Bi2GeMg [P-3m1, No. 164] by r2SCAN+rVV10 => ρ 6.57 g/cm^3, formation energy ΔE_cp relative to the most competing phases 275 meV/atom, E_coh 2.60 eV per atom, density of states at the Fermi level 0.30 per eV per atom
B2CoO6Y [P21/c, No. 14] by r2SCAN+U => ρ 4.97 g/cm^3
rock salt AsY [Fm-3m, No. 225] by r2SCAN+rVV10 => ρ 5.56 g/cm^3, E_coh 5.53 eV per atom, density of states at the Fermi level 0.08 per eV per atom [experiment: density 5.59 g/cm³ (298 K), cohesive energy 1043 kJ/mol (heats of formation)]
Sc2SiTe5 [P21/c, No. 14], nonmagnetic calculation by r2SCAN+rVV10 => ρ 5.01 g/cm^3, E_coh 4.09 eV per atom
NaO15V6 [Cm, No. 8] by r2SCAN meta-GGA => ρ 3.61 g/cm^3, formation energy ΔE_cp relative to the most competing phases 3 meV/atom, E_coh 5.77 eV per atom, density of states at the Fermi level 0.10 per eV per atom
ScPtSi [Pnma] by revTPSS => ρ 9.10 g/cm^3, density of states at the Fermi level 0.38 per eV per atom
C2O6Ti [P21/c, No. 14] by r2SCAN+rVV10 => ρ 2.87 g/cm^3, formation energy ΔE_cp relative to the most competing phases 41 meV/atom, E_coh 6.17 eV per atom
CaMgO2 [Pmn21] by r2SCAN meta-GGA => ρ 3.16 g/cm^3, formation energy ΔE_cp relative to the most competing phases 74 meV/atom